We ran PBE on a (001)-oriented surface of orthorhombic CaTiO₃ in Pnma, orthorhombic (10.7 Å thick film) and found that its electron affinity (EA) is 3.3 eV.
We ran optB88-vdW on a free-standing 2D crystal of SbGaSe₂Te in R3m, rhombohedral (thickness 1 layer) (remark: doubtful) and found that its electron affinity (EA) is 4.6 eV.
We ran WC on a (112̄0)-oriented surface of CuPt-ordered Ga₀.₅Al₀.₅As (8.1 Å thick film) and found that its electron affinity (EA) is 4.0 eV.
We ran PBE on a (110)-oriented surface of In₂Si₂O₇ in C2/m, monoclinic (15.7 Å thick film) and found that its electron affinity (EA) is 5.1 eV.
We ran HSE06@PBE on a free-standing 2D crystal of orthorhombic MoO₃ (2 ML) and found that its electron affinity (EA) is 6.3 eV. As measured, MoO3 (Pnma) has an electron affinity of 6.4 eV.
When a slab model of the (100) surface of GeTe (around 12 angstroms thick, outermost germanium swapped out for lead) is calculated with rev-vdW-DF2, the electron affinity (EA) is 3.7 eV.
When a free-standing 2D crystal of CdCl₂ in R3̄m, rhombohedral (3 ML) is calculated with r2SCAN+rVV10, the electron affinity (EA) is 4.0 eV.
We ran LDA on a free-standing 2D crystal of 3R-MoS₂ in R3m, rhombohedral (3 ML) (remark: doubtful) and found that its electron affinity (EA) is 4.5 eV. Experiment gives MoS2 (P63/mmc) an electron affinity of 4 eV.
When the (11-20) surface of HgZnTe2 in R3m (6.7 Å film) is calculated with WC, the electron affinity (EA) is 3.9 eV.
When a (112̄0)-oriented surface of ordered K₀.₅Na₀.₅F in R3̄m, rhombohedral (5.2 Å thick film) is calculated with PBEsol, the electron affinity (EA) is 1.1 eV.
When a (112̄0)-oriented surface of ordered Sn₀.₅Ge₀.₅Se in R3m, rhombohedral (4.1 Å thick film) is calculated with PBE, the electron affinity (EA) is 3.7 eV.
When a (001)-oriented surface of CsGaS₂-mC16 (8.3 Å thick film) is calculated with PBE, the electron affinity (EA) is 2.7 eV.